DFT results

According to DD-r2SCANH, Th2S3-type Ti2O3 in Pnma has an excess of the least direct gap over the band gap by DD-r2SCANH of 0.10 eV.
At the DD-r2SCANH with spin-orbit coupling level, In3AlP4 in P-43m shows an excess of the least direct gap over the band gap by DD-r2SCANH of 0.00 eV.
According to DD-r2SCANH with spin-orbit coupling, MgSb2O6 in P42/mnm has an excess of the least direct gap over the band gap by DD-r2SCANH of 0.00 eV.
According to DD-r2SCANH with spin-orbit coupling, Y₄Ga₄O₁₁ in P1, #1 has an excess of the least direct gap over the band gap by DD-r2SCANH of 0.27 eV.
According to DD-r2SCANH with spin-orbit coupling, Nb₉O₂₁(AsO₄) in I4̄, #82 has an excess of the least direct gap over the band gap by DD-r2SCANH of 0.11 eV.
At the DD-r2SCANH with spin-orbit coupling level, HfOS in P2₁3, #198 shows an excess of the least direct gap over the band gap by DD-r2SCANH of 0.80 eV.
According to DD-r2SCANH, Mg₆TiO₈ in Fm3̄m, #225 has an excess of the least direct gap over the band gap by DD-r2SCANH of 0.03 eV.
At the DD-r2SCANH with spin-orbit coupling level, CoSbS in P2₁3, #198 shows an excess of the least direct gap over the band gap by DD-r2SCANH of 0.23 eV.
According to DD-r2SCANH, Sm₃AuO₆ in P1̄, #2 (remark: 4f levels left out) has an excess of the least direct gap over the band gap by DD-r2SCANH of 0.00 eV.
At the DD-r2SCANH with spin-orbit coupling level, CaTiGe₂O₆ in P2₁/c, #14 shows an excess of the least direct gap over the band gap by DD-r2SCANH of 0.00 eV.
According to DD-r2SCANH with spin-orbit coupling, Mg3SeS2 in P-3m1 has an excess of the least direct gap over the band gap by DD-r2SCANH of 1.00 eV.
According to DD-r2SCANH with spin-orbit coupling, CuAlTe₂ in I4̄2d, #122 has an excess of the least direct gap over the band gap by DD-r2SCANH of 0.00 eV.
At the DD-r2SCANH with spin-orbit coupling level, ternary skutterudite Ge₃Ir₂Se₃ shows an excess of the least direct gap over the band gap by DD-r2SCANH of 0.00 eV.
According to DD-r2SCANH with spin-orbit coupling, AgCd₂InS₄ in I4̄2m, #121 has an excess of the least direct gap over the band gap by DD-r2SCANH of 0.00 eV.
According to DD-r2SCANH with spin-orbit coupling, BaGe₆N₈ in Imm2, #44 has an excess of the least direct gap over the band gap by DD-r2SCANH of 0.38 eV.
At the DD-r2SCANH with spin-orbit coupling level, Zn₂AlO₂N in Cmc2₁, #36 shows an excess of the least direct gap over the band gap by DD-r2SCANH of 0.00 eV.